Computed values

Ba-Ca-La compound Ba10CaLa in I4/mmm, under biaxial strain of +2% in the (100) plane, other dimensions fixed
functional: DFT (PBEsol)
remark: without LO-TO splitting
highest-frequency Γ mode without LO–TO splitting: 113 cm⁻¹

Ga4P3Bi in P-43m
functional: r2SCAN50
calculated energy band gap: 2.59 eV